{"compound": "CaYIrGe2", "space_group": "C2/m", "method": "r2SCAN meta-GGA", "C44 [GPa]": 46.7, "C55 [GPa]": 54.4, "C66 [GPa]": 31.2, "C15 [GPa]": -4.9, "C25 [GPa]": 7.3, "C35 [GPa]": 6.0}
{"compound": "calcium carbonate-IIIb", "method": "r2SCAN meta-GGA", "C24 [GPa]": -4.3, "C25 [GPa]": 3.3, "C26 [GPa]": -29.5, "C34 [GPa]": -6.8, "C35 [GPa]": -27.9, "C36 [GPa]": -4.1}
{"compound": "BaAg2SiTe2S2", "space_group": "#5", "method": "r2SCAN+rVV10", "C46 [GPa]": -5.8}
{"compound": "Sr2Pt2Ga3Sn", "space_group": "#8", "method": "r2SCAN meta-GGA", "C46 [GPa]": 1.5}
{"compound": "CaIrInSn", "space_group": "Amm2", "method": "r2SCAN meta-GGA", "C11 [GPa]": 117, "C12 [GPa]": 82.9, "C13 [GPa]": 50.8, "C22 [GPa]": 148, "C23 [GPa]": 48.1, "C33 [GPa]": 115}
{"compound": "HgCd3O4", "space_group": "#31", "method": "r2SCAN meta-GGA", "C44 [GPa]": 15.2, "C55 [GPa]": 15.2, "C66 [GPa]": 9.4}
{"compound": "NaBa3Nd3Si6O20", "space_group": "#40", "method": "r2SCAN meta-GGA", "C44 [GPa]": 43.2, "C55 [GPa]": 42.7, "C66 [GPa]": 42.1}
{"compound": "CuNbO3", "space_group": "#148", "method": "r2SCAN meta-GGA", "remark": "elastically unstable", "C15 [GPa]": -11.9}
{"compound": "Mg6PdO8", "space_group": "Fm-3m", "method": "r2SCAN meta-GGA", "C11 [GPa]": 276, "C12 [GPa]": 83.2, "C44 [GPa]": 115}
{"compound": "MgNiSn2", "space_group": "#63", "method": "r2SCAN meta-GGA", "C11 [GPa]": 122, "C12 [GPa]": 55.2, "C13 [GPa]": 55.1, "C22 [GPa]": 125, "C23 [GPa]": 58.6, "C33 [GPa]": 113}
{"compound": "MgSb4Se7", "space_group": "#12", "method": "r2SCAN+rVV10", "C46 [GPa]": -0.5}
{"compound": "PtC10N2H8Cl4", "space_group": "P-1", "method": "r2SCAN+rVV10", "C44 [GPa]": 10.6, "C55 [GPa]": 9.9, "C66 [GPa]": 8.8, "C14 [GPa]": 1.8, "C15 [GPa]": 3.1, "C16 [GPa]": -4.2}